When PtSeBr2 [P2_1/m] is calculated with rev-vdW-DF2 (remark: without LO-TO splitting), the highest optical phonon frequency at Γ is 246 1/cm.

We ran DFT (PBEsol) on delafossite AgInO2 [R-3m] and found that its min. optical phonon freq. at Γ (imag. as negative) is 82.85 1/cm.

We ran DFT (PBEsol) on RaSrSeTe [R3m] and found that its E_form is -1.81 eV/atom.

We ran mBEEF on NaLiGa2Te4 [I-4] and found that its average electron effective mass is 0.32 mₑ.